First-principles data

Within MACE-MPA-0 (machine-learned potential), Gd6CoTe2 (P-62m) is found to have a volume of 27.1 Å³ per atom.